First-principles data

According to r2SCAN+rVV10, the reaction O-ZnMe* + H → O-Zn(CH2)* + H2 (hydrogen abstraction by a radical; following O-H* + ZnMe2 → O-ZnMe* + CH4; the grafted Zn is bonded to one O of the surface) on α-cristobalite SiO2(101) with 4.9 single silanols per nm² (1.63 nm² cell) has a ZPE contribution to the surface reaction barrier Ea, referenced to the adsorbed reactant of -0.07 eV, a ZPE correction to the transition state energy, referenced to the separated reactants of -0.04 eV, a ΔZPE_ads before reaction of 0.03 eV and a zero-point energy correction to the reaction energy from the separated reactants to the separated products of -0.10 eV.